Calculated properties

formula	space group	system	method	result
wurtzite GaN	P6₃mc, No. 186	complex formed by Mn replacing Ga and In replacing Ga, charge +1, spin 3/2, about C1 symmetry, nucleus: Ga with 4 N at 1.93 to 2.00 Å, 3.15 Å from the atom with the most spin	HSE	quadrupole coupling eQVzz/h of ⁶⁹Ga 16.4 MHz; field-gradient asymmetry η 0.18; net spin on the atom (in its Voronoi cell) 0.006 electrons; net s spin on the atom (in its PAW sphere) 0.003 electrons; net p spin on the atom (in its PAW sphere) 0.004 electrons; net d spin on the atom (in its PAW sphere) -0.001 electrons
beta-Ga₂O₃	C2/m, No. 12	complex formed by Ti replacing Ga and Al replacing Ga, charge 0, spin 1/2, on the Ga site with 6 O at a mean 2.00 Å and the Ga site with 6 O at a mean 2.00 Å, about C1 symmetry, nucleus: Ga with 4 O at 1.83 to 1.87 Å, 3.44 Å from the atom with the most spin	HSE	quadrupole coupling eQVzz/h of ⁶⁹Ga 15.3 MHz; field-gradient asymmetry η 0.78; net spin on the atom (in its Voronoi cell) 0.001 electrons